{"compound": "amorphous Hf2Si2O5N2", "system": "reaction Hf-O + NH3 → Hf-NH2 + H-O of one molecule with one Hf-O bond, at one 1.96 Å bond picked for a low product, with the attacked Hf bonded to 6 O, and the leaving O to 2 Hf at an angle of 147° to the bond", "method": "r2SCAN+rVV10", "remark": "a learned potential made the glass; other bonds change too", "zero-point shift in the energy of the molecular precursor state at the bond (free gas and empty glass as reference) [eV]": 0.13}
{"compound": "shorted capacitor of tetragonal (P42/nmc) ZrO2 (100) between O-ended RuO2(100) electrodes", "system": "8 cation planes thick, clamped to the polar phase's lattice, pseudocubic indices, fourfold axis in the plane along the polar phase's long axis, rutile RuO2 strained to fit the film, single domain", "method": "PBEsol on r2SCAN+rVV10 geometries", "remark": "the same calculation in HSE06 missed its lab check; an electrode reconstructed; an interface reacted; sensitive to spin", "interfacial EC − EF (top and bottom average) [eV]": 2.25, "EF − E_VBM (mean of both interfaces) [eV]": 1.76}
{"compound": "lanthanum solute at the Σ3[1-10](112) symmetrical tilt grain boundary in body-centered cubic molybdenum", "system": "Mo-site substitution at the site of greatest compression, GB area per solute 0.73 nm²", "method": "DFT-r2SCAN", "remark": "this method missed its lab check", "dopant or impurity segregation energy, bulk Mo substitutional site as zero (negative if trapped) [eV]": -0.04}
{"compound": "cubic Y2O3", "space_group": "Ia-3", "system": "N on O's site next to Si on Y's site, charge +2, on the Y site with 6 O at 2.25 to 2.33 Å, atom: N with 1 O at 1.60 Å, 1 Si at 1.74 Å and 2 Y at 2.41 to 3.05 Å, part of the defect", "method": "HSE06 ΔSCF on r2SCAN geometries", "remark": "such values missed their lab check", "N 1s binding energy minus that of nitrogen substituting for oxygen in charge state -1 [eV]": 4.52}
{"compound": "wurtzite AlN", "system": "Mg_{Al}-B_{Al}, charge +1, spin 1, about Cs symmetry, nucleus: Al with 4 N at 1.87 to 1.92 Å, 1.92 Å from the atom with the most spin", "method": "r2SCAN on HSE06 geometries", "e²qQ/h of ²⁷Al [MHz]": 5.22, "atomic spin population (Voronoi partitioning) [electrons]": -0.001}
{"compound": "adsorbate-free wurtzite-structure ZnO(10-10)", "system": "ordered monolayer of the amine C12H27N (R-NH2 → RNH2*, R = dodecyl), areal density 4.47 nm⁻², 3-molecule supercell", "method": "optB88-vdW on rev-vdW-DF2 geometries", "remark": "this kind of calculation missed its lab check; such changes were mostly too negative", "WF shift vs. uncoated substrate (flat-band vacuum-level step) [eV]": -2.63}
{"compound": "α-cristobalite SiO₂(101) with a single-silanol density of 4.9 nm⁻²", "system": "band of the O-H stretch of weakly hydrogen-bonded OH bonded to Ru and Si (one mode per cell) at the reacting site after the step O-H* + Ru(EtCp)(dmpd) → O-Ru(dmpd)* + EtCpH (dmpd = 2,4-dimethylpentadienyl), 1.6 nm² surface cell", "method": "r2SCAN+rVV10", "remark": "the product may have lower forms", "average length of the stretching bonds [Å]": 0.972, "Cartesian spring constant between the bonded atoms along the internuclear axis [eV/Å²]": 45.7, "hydrogen-bonding distance r(H···O) [Å]": 2.28}
{"compound": "vertically stacked bilayer of HfSSe over HfSe₂ (HfSSe ordered S-Hf-Se from below) in AbC CbA stacking", "system": "site order bottom to top, uppercase = anion, coherently strained layers", "method": "HSE06-D3(BJ) on r2SCAN+rVV10 geometries", "remark": "not checked against measurements; sensitive to the layer spacing, which this method didn't relax", "total energy relative to the AbC AcB stacking [meV per unit cell]": 105.25}